First-principles data

r²SCAN+rVV10 run on vitreous GeS2, reaction Ge-S + H2O → Ge-OH + H-S of one molecule with one Ge-S bond, single typical site, bond length 2.26 Å, target Ge coordination: 4 S, leaving S coordination: 2 Ge, bond angle at S: 82°, molecule alongside but not yet reacted (remark: a learned potential made the glass) finished: leaving-group distance d(Ge–S_lg) at the attacked Ge = 2.26 Å, d(Ge–O) between the attacked atom and the O from the molecule = 3.06 Å, distance between the attacking molecule's oxygen and the transferring hydrogen = 0.97 Å, r(leaving S···transferred H) = 4.07 Å